Computed values

At the RPBE level, a neutral Li interstitial defect in Zn3S2Se (P3m1) (supercell size: 36 atoms) shows a calculated max. energy gap near E_F of 1.584 eV and a calculated gap between the highest occupied and lowest unoccupied levels of 0.000 eV.
According to HSE06@PBE, Cd5Zn2SSe6 (R3m) has a calculated max. energy gap near E_F of 1.433 eV and a calculated gap between the highest occupied and lowest unoccupied levels of 1.433 eV.
According to HSE06, In6P5As (C222) has a calculated max. energy gap near E_F of 1.187 eV and a calculated gap between the highest occupied and lowest unoccupied levels of 1.187 eV.
At the HSE06+D3(BJ) level, a neutral S interstitial in W4S7Se (P3m1) (48-atom cell) shows a calculated max. energy gap near E_F of 1.039 eV and a calculated gap between the highest occupied and lowest unoccupied levels of 1.039 eV.
At the r2SCAN level, a C atom occupying a N lattice site (site 6 of 6) in In2Ga3AlN6 (P3m1) (on 1 of 24 sublattice sites) (remark: doubtful: the moment doesn't fit the electron count, so bands are partly filled on this k-mesh) shows a calculated max. energy gap near E_F of 0.684 eV and a calculated gap between the highest occupied and lowest unoccupied levels of 0.000 eV.
At the HSE06@PBE level, the neutral Bi self-interstitial in Li2NbBiO6 (R3) (supercell size: 40 atoms) shows a calculated max. energy gap near E_F of 2.152 eV, a calculated gap between the highest occupied and lowest unoccupied levels of 0.656 eV, a net spin magnetisation per cell of 0.999 Bohr magnetons and a highest spin magnetic moment among all atomic sites of 0.120 Bohr magnetons.
At the PW91 level, Co substituting for Ru (6-fold site) in tetragonal Ru2Si3 (P-4c2) (12.5% Co) shows a calculated max. energy gap near E_F of 0.550 eV and a calculated gap between the highest occupied and lowest unoccupied levels of 0.000 eV. In experiments on undoped Ru2Si3 (tetragonal (high-temperature), P-4c2), the band gap is 0.44 eV (high-temperature phase, from resistivity, resistivity vs temperature).
At the PBEsol+U level, a Ni atom occupying an In lattice site in ZnInAlO4 (Imma) (on 1 of 4 sublattice sites) (remark: doubtful) shows a calculated max. energy gap near E_F of 0.730 eV.